DFT results

Within r²SCAN+rVV10, monoclinic C$_{6}$H$_{4}$B$_{2}$N$_{2}$SeCl$_{6}$ (C2/c) is found to have a lattice energy of 154.3 kJ/mol.
orthorhombic Cd1 In4 S1 Sb4 (Imm2) was studied in r²SCAN+rVV10, where its K$_{0}$ equals 47 GPa.
The (110) face of tetragonal Pt1 Si1 Th1 (I4$_{1}$md) was studied in r2SCAN, where its work function equals 3.66 eV.
Within r2SCAN, the (20$\bar{2}$1) face of hexagonal C4 Ga4 Sn1 (P6$_{3}$mc) (remark: may be polar) is found to have a surface energy per unit area of 1.46 J/m².
Within r²SCAN+rVV10, the (110) face of Ti3P-type Ta$_{3}$Si is found to have a work function of 3.82 eV.
parkerite-type Rh$_{3}$Bi$_{2}$Se$_{2}$ was studied in r2SCAN, where its density equals 9.89 g/cc, its formation energy with respect to competing phases equals 41 meV atom⁻¹, its atomisation energy per atom equals 4.07 eV/atom and its D(E$_{F}$) equals 0.41 per eV per atom.
kermesite (Sb$_{2}$OS$_{2}$) was studied in r²SCAN+D4, where its density equals 4.78 g/cc and its formation energy with respect to competing phases equals -6 meV atom⁻¹. Experimentally, Sb2OS2 (P-1) has a density of 4.68 g/cm³ (kermesite, specific gravity).
Within HSE06 with spin-orbit coupling where it matters, at 300 K, orthorhombic Ag1 In1 Mg2 S4 (Pmn2$_{1}$) (carriers: holes) is found to have a HSE06 density-of-states hole mass m$_{dh}$ of 2.16 m₀.
The (0001) face of trigonal Bi2 O6 Tl1 (P$\bar{3}$1m) was studied in r2SCAN, where its work function equals 5.84 eV.
orthorhombic As2 Fe1 V1 (Pmc2$_{1}$) was studied in r2SCAN, where its magnetization M equals 0.00 μ_B/atom.
Within r2SCAN, CdRh2O4 (Fd-3m) is found to have a computed direct band gap of 1.26 eV.
Within r²SCAN+rVV10, triclinic F36 Mo3 O4 Re1 Sb4 (P1) (remark: the magnetic order is undecided) is found to have a largest local moment of 0.34 μB, a saturation magnetization of 0.02 T and a lowest energy among non-FM spin configurations, referenced to FM of 0.0 meV per magnetic atom.
Within r²SCAN+rVV10, monoclinic Ge1 Sc3 Se2 (C2/m) is found to have a K$_{0}$ of 86 GPa.
Within r2SCAN, triclinic Cr1 Mo3 Nb8 O32 (P1) is found to have a density of 4.31 g/cc, a formation energy with respect to competing phases of 33 meV atom⁻¹ and an atomisation energy per atom of 6.23 eV/atom.
orthorhombic Al1 Mg2 Sc1 (Pmmm) was studied in r2SCAN, where its cell volume per atom equals 20.5 A^3/atom.
monoclinic H2 Li1 P1 Se2 (C2/m) was studied in r²SCAN+D4, where its cell volume per atom equals 18.4 A^3/atom.
Within r2SCAN, Y3O4Cl (Cmcm) is found to have a density of 4.48 g/cc, a formation energy with respect to competing phases of 13 meV atom⁻¹ and an atomisation energy per atom of 6.83 eV/atom.
trigonal Fe2 Ga3 (P$\bar{3}$m1) was studied in r2SCAN, where its shear modulus of elasticity equals 61 GPa and its modulus of elasticity in tension equals 153 GPa.
Within DD-r²SCANH with spin-orbit coupling, CsScO2 (Fd-3m) is found to have a computed E$_{g}$ of 6.03 eV.
The (001) face of tetragonal Cs2 F4 Hg1 (I4/mmm) was studied in r²SCAN+rVV10, where its E$_{vac}$ − E$_{VBM}$ equals 5.15 eV.
hexagonal Cs1 Nd1 S2 (P6$_{3}$/mmc) was studied in r2SCAN, where its formation enthalpy equals -2.12 eV/atom.
Within r2SCAN, tetragonal Mo4 Ta3 Ti2 (I4/mmm) (remark: 59% if the elements aren't told apart) is found to have a surface area fraction of the dominant form on the equilibrium crystal shape of 37.4 %.
tetragonal Ba2 Cu1 O4 Sc1 (P4/mmm) was studied in r²SCAN+rVV10, where its magnetization M equals 0.00 μ_B/atom.
Within HSE06, RbAg7Ta4Nb4O24 (I4mm) is found to have a formation enthalpy of -2.07 eV/atom.
Within HSE06, orthorhombic As2 Cs2 Pt1 (Cmcm) is found to have a formation enthalpy of -0.61 eV/atom.
The (001) face of arsenopyrite-type RhSb$_{2}$ was studied in r2SCAN, where its work function equals 4.63 eV.
The (01-11) surface of Rh2GaGe2 (P-3m1) was studied in r2SCAN, where its work function equals 4.59 eV.
monoclinic Ag1 Br3 Hg1 (C2/m) was studied in r²SCAN+D4, where its density equals 6.00 g/cc and its formation energy with respect to competing phases equals 28 meV atom⁻¹.
Within r2SCAN, triclinic Ba2 F1 Nb1 O9 P2 (P1) is found to have a density of 3.83 g/cc, a formation energy with respect to competing phases of 26 meV atom⁻¹ and an atomisation energy per atom of 5.93 eV/atom.
Within r2SCAN, tetragonal Ag1 In1 Te4 Zn2 (I$\bar{4}$) is found to have a K$_{0}$ of 46 GPa.
Within HSE06 with spin-orbit coupling where it matters, at 300 K, orthorhombic Al1 O3 Y1 (Pnma) is found to have a m*$_{DOS}$,e (HSE06) of 3.33 m₀.
Within the study of doping limits (r²SCAN, against HSE06's band edges), tetragonal Ag2 Al1 Ga1 Te4 (I$\bar{4}$) is found to have an E$_{C}$ − E$_{F}$ at the n-type doping limit of 0.58 eV and a p-type doping limit above the VBM of -0.26 eV.